First-principles data

Within r2SCAN molecular dynamics, the recoil ejection of GeH2 from the surface of slab of Si0.5Ge0.5(100)-(2×1) with each dimer atom capped by a single H and HCl subsequently added at an areal density of 2.4 nm⁻² (1.22 nm² cell, 0 K, one simulation of a 5.174 eV kick along the outward normal to the whole GeH2 unit, which is anchored by 2 Ge-Ge bonds and whose Ge sits 3.11 Å below the top atom) is found to have a vertical displacement of GeH2 at 248.9 fs of 3.5 Å, a vertical displacement of GeH2 at 304.2 fs of 4.01 Å and a vertical displacement of GeH2 at 359.31 fs of 4.51 Å.